DFT results

Crystal; Symmetry; System; Functional; Remark; Result; lab value
Cr2Rh5 intermetallic; C2/c; (001)-oriented surface, 10.1 Å film; DFT (r2SCAN); doubtful; total magnetic moment per atom 0.45 μ_B/atom; -
HgCd2STe2; I-4m2; -; DFT (LDA); -; "Voigt–Reuss–Hill shear modulus 13.81 GPa; E_Hill 38.20 GPa; C11 79.76 GPa; C12 37.95 GPa; C13 48.63 GPa; C33 62.22 GPa"; -
barium tantalum ruthenium arsenide BaTaRuAs2; I-4m2; Sb_As center, 1 in 10; DFT (r2SCAN); -; ΔE_sub 1.00 eV; -
(311)-oriented chromium surface; Im-3m; 6.4 Å film; hybrid DFT (HSE06); -; work function 4.18 eV; Cr (Im-3m): work function = 4.6 eV (average value)
Ba3Hg10In intermetallic; C2/m; Au_Hg center (10-fold site), 1 in 20; DFT (r2SCAN); -; "a 16.06 Å; lattice parameter b 10.04 Å; length of lattice vector c 5.241 Å; avg. dopant–NN distance (10 neighbors) 3.261 Å; relative variation of the volume per atom -0.658 %"; -
Ti5MnIr6 intermetallic; Immm; Pt_Ir center (13-fold site), 1 in 12; DFT (r2SCAN); -; "a 4.160 Å; lattice parameter b 6.932 Å; length of lattice vector c 12.32 Å; avg. dopant–NN distance (13 neighbors) 2.814 Å; relative variation of the volume per atom 0.320 %"; -
(010)-oriented HfIn2SiO7 surface; Cm; 13.2 Å film; DFT (LDA); doubtful: it includes the strain energy of another functional's geometry; γ_surf 1.22 J m⁻²; -
magnesium rhenium carbide Mg7ReC12; Cm; far pair; MS1; doubtful: it includes the strain energy of another functional's geometry; pair association energy (negative favors association) -2.103 eV; -
Ge7SSe2Te4; Cm; neutral Se_Te center (site 3 of 4), 42-atom cell; DD-RSH-CAM+SOC; -; "theoretical maximum gap around the Fermi energy 0.382 eV; theoretical gap between the highest occupied and lowest unoccupied levels 0.382 eV"; -
HfSeTe; P21/m; two-dimensional crystal, 2 layers; r²SCAN+rVV10; -; valence band maximum below the vacuum level 5.06 eV; -
silver nickel telluride AgNiTe2; R-3m; Co_Ag center, 1 in 7; DFT (r2SCAN); -; density of states within about 0.4 eV of the Fermi energy 0.530 states/eV per atom; -
Zr2In intermetallic; P63/mmc; neutral V_In center, 36-atom cell, Zr-rich; r²SCAN+D3(BJ); doubtful: it includes the strain energy of another functional's geometry; E_form 2.26 eV; -